First-principles data

Formula  Space group  Case  Method  Remark  Result
SrYPb6  Fm-3m  neutral Sr vacancy, 32-atom cell, from the pure elements  LAK  doubtful: it includes the strain energy of another functional's geometry  formation energy 1.24 eV
Sb₄Sc₅Te(001) surface  I4/m  5.8 Å film  HSE06  -  vacuum work function 3.79 eV
Pd₂SSeTe₂  -  Cl_Se in a sheet, 1 in 4  optB88-vdW  doubtful  vacuum work function 6.10 eV
O₈W₂Zr  -  As_O (1-fold site) in a sheet, 1 in 24  PBEsol  doubtful  valence band maximum below the vacuum level 6.58 eV
CaFe₂Si₂  I4/mmm  -  PBEsol  -  formation energy -0.51 eV atom⁻¹
BiTe₃Y₄(100) surface  I4/mmm  12.2 Å film  r²SCAN  -  surface energy 0.39 J m-2
HfTiInAl  P4mm  neutral In vacancy, 32-atom cell  PBEsol  -  density of electronic states g(E) within roughly 0.4 eV on either side of the Fermi level 0.815 states/eV per atom
RuAlO4  P21/c  N substituting for O (next to 2 Al and 1 Ru), 1 in 24  r2SCAN+D3(BJ)-ATM  doubtful: the cells may be in different spin or electronic states, so their differences needn't come from the stated change  density of electronic states g(E) within roughly 0.4 eV on either side of the Fermi level 0.248 states/eV per atom; spin polarization P close to the Fermi level 18.11 %; total spin moment ms of the cell 14.59 Bohr magnetons; largest on-site spin moment 1.649 Bohr magnetons